DFT results

clean Pt(111) surface, C atom (bonded to 3 H and C) of intact adsorbed EtOH, 0.94 nm⁻² coverage by r2SCAN on r2SCAN+rVV10 geometries => Bader charge on C in the ground state 0.01 e, net Bader charge of the core-ionized carbon atom, core-hole charge included -1.12 e, core-hole-induced increase in the adsorbate's Bader electron count (overestimates CT) 0.29
m-hafnium oxide, complex formed by oxygen-site carbon and hafnium-site tin, charge +1, spin 1/2, on the O site with 3 Hf at a mean 2.08 Å, about C1 symmetry, nucleus: O with 1 C at 1.41 Å and 2 Hf at 2.13 to 2.22 Å, 1.41 Å from the atom with the most spin by r2SCAN on HSE06 geometries (remark: this charge is never the stable one) => spin density integrated over the atom's Voronoi cell 0.080 electrons
non-crystalline In–Ga–Zn oxide with [In]:[Ga]:[Zn] = 3:2:1, O atom (bonded to 2 In and 2 Ga; to 1 In and 2 Ga without the defect; 3.78 Å from the defect) at an O vacancy with one H 3.5 Å away (charge -1; as H on metal; the missing O was bonded to 1 Ga and 3 Zn; the metals nearest to the vacant site are Zn at 1.5 Å, Ga at 1.7 Å, Zn at 2.0 Å, In at 3.3 Å and Ga at 3.5 Å) by r2SCAN meta-GGA (remark: such values missed their lab check; a learned potential made the glass; metals trap two of the electrons, and in HSE06 such forms are almost never as stable as charge +1) => ¹⁷O C_Q 3.38 MHz, EFG asymmetry parameter η 0.25
bare W(110), surface W atom (bonded to H and 10 W, and to C and Al of the adsorbate; 0.1 Å above the adsorbate-free surface's top heavy atom) beside intact adsorbed AlEt3, coverage 0.88 per nm² by r2SCAN+rVV10 (remark: at best metastable, as a reacted form is lower) => interatomic distance between bonded W and H atoms 2.15 Å, minimum W–W bond length 2.73 Å, upper end of the W–W bond-length range 3.26 Å, bond length between surface W and adsorbate C 2.65 Å, bond length between surface W and adsorbate Al 2.69 Å
rutile titanium dioxide (P42/mnm), titanium-site copper, spin state with total moment 1 μB for defect charge -2 and 0 μB for defect charge -3 by DD-r2SCAN (remark: a lower electronic state was found; depends on the cell's size; the host also self-traps holes; from an extrapolated curve; such barriers missed their lab check, and real ones can be far lower) => hole capture barrier Eb (classical, CCD, initial charge state q = -3) 1.68 eV
amorphous SiO2 with a surface OH density of 4.1 nm⁻², band of the Si-O stretch of O bonded to Ru and Si (mixed with the Si-O stretch of OH bonded to Si; the lower in wavenumber of 2 such; one mode per cell) at the reacting site after the step O-H* + O-Ru(C5H5)* → (O)2Ru* + CpH (earlier: RuCp2 binds at O-H and loses Cp as CpH), A_cell = 1.5 nm² by rev-vdW-DF2 (remark: such values missed their lab check in r2SCAN+rVV10; one small patch, and a learned potential made the glass; the product may have lower forms) => harmonic frequency ω 871 cm^-1
amorphous Ga-Zn oxide (Ga:Zn = 5:1), O atom (bonded to 3 Ga; 3.74 Å from the defect) at interstitial H (charge -1; as H on metal; nearest metals Ga at 1.6 Å, Ga at 2.7 Å, Ga at 3.2 Å, Ga at 3.2 Å and Zn at 3.4 Å) by HSE06 on r2SCAN geometries (remark: such values missed their lab check; a learned potential made the glass; usually not the lowest form at this charge; includes a lasting rearrangement of the glass) => ¹⁷O C_Q 5.39 MHz
InGaZnO4 with an amorphous structure, In atom (with a share of the trapped electrons; neighbours O at 2.07, 2.20, 2.24 and 2.31 Å; H at 2.30 Å; nearest metal In at 2.80 Å; 1.95 Å from the defect) at an O vacancy with one H 2.3 Å away (charge -1; as H on metal; the missing O was bonded to 3 In and 1 Ga; the metals nearest to the vacant site are In at 1.9 Å, In at 1.9 Å, Ga at 2.1 Å, In at 2.6 Å and Ga at 3.6 Å) by LAK on r2SCAN geometries (remark: such values missed their lab check, which had only other elements; a learned potential made the glass; it may ionize in a larger cell; metals trap two of the electrons, and in HSE06 such forms are almost never as stable as charge +1) => ¹¹⁵In quadrupolar coupling constant C_Q -291 MHz, EFG asymmetry parameter η 0.24
the gas-phase abstraction Cu(acac)2 + NH2 → Cu(CH3C(O)CHC(CH2)O)(acac) + NH3, acac: acetylacetonate by PW6B95-D3(BJ)//ωB97X-D3(BJ) (remark: the same calculation in ωB97M-V missed its lab check on activation energies) => activation enthalpy ΔH‡ at 298 K for the triplet pathway from isolated reactants 17.6 kJ mol⁻¹
amorphous In-Zn-O with In:Zn = 1:2, Zn atom (bonded to 4 O; 3.85 Å from the defect) at interstitial H (charge -1; as a hydroxyl; nearest metals In at 2.5 Å, In at 2.6 Å, In at 2.8 Å, In at 2.9 Å and In at 3.3 Å) by LAK on r2SCAN geometries (remark: such values missed their lab check; a learned potential made the glass; metals trap two of the electrons, and in HSE06 such forms are almost never as stable as charge +1; includes a lasting rearrangement of the glass) => ⁶⁷Zn C_Q 23.7 MHz
P on the Si site at the (103)[010] symmetric tilt grain boundary in C11b WSi2, area per solute atom of 1.00 nm² by RPBE (remark: not checked against measurements) => solute segregation energy to the energetically preferred site from a substitutional site in bulk WSi2 (negative if bound) -0.17 eV
hydroxylated ZnO(10-10) surface of wurtzite with 3.0 terminal OH, 3.0 bridging OH and 3.0 H2O molecules per nm², F atom (in F6Mo; bonded to Mo; one of 3 alike) of reacted MoF6 (turned into F6MoO (with O from the slab, on Zn)), 0.75 nm⁻² coverage by PBEsol ΔSCF on r2SCAN+rVV10 geometries (remark: its lab check passed, but had no case like this; other products may be lower) => F 1s binding energy (referenced to the vacuum level of the adsorbate-free surface, calibrated to one measured line) 689.16 eV
an antiparallel bilayer of CdCl2 on GaSe in AbbA CbA stacking, sites lettered from the bottom, anions in capitals, strained to a common lattice by optB86b-vdW (remark: not checked against measurements) => ΔV (top vacuum − bottom vacuum) 55.3 mV, ω_shear (rigid layers) 15.1 cm^-1, interlayer breathing frequency ωLB in the rigid-layer model 28.1 cm^-1
clean TiN(100) slab, gain peak (mostly the antisymmetric C-H stretch of CH3 bonded to Si) in the infrared difference spectrum (after less before, reacting groups only, field normal to the surface, 20 cm-1 line width) of the step SiMe3Cl → SiMe3* + Cl*, A_cell = 1.2 nm² by r2SCAN+rVV10 (remark: such values missed their lab check in r2SCAN+rVV10; the product may have lower forms) => harmonic frequency ω 3072 cm^-1
Ir(CO)(a) → Ir(a) + CO(a) on the (100) face of iridium by rev-vdW-DF2 (remark: this method puts whole depositions too far uphill) => reaction energy for separately adsorbed reactants and products -0.05 eV
non-crystalline In–Ga–Zn oxide with [In]:[Ga]:[Zn] = 1:4:1, O atom (bonded to 2 Ga and 1 Zn at 1.83 to 1.94 Å), non-defective cell, melt-quench realization 6 by r2SCAN meta-GGA (remark: such values missed their lab check; a learned potential made the glass) => ¹⁷O C_Q 4.87 MHz, EFG asymmetry parameter η 0.30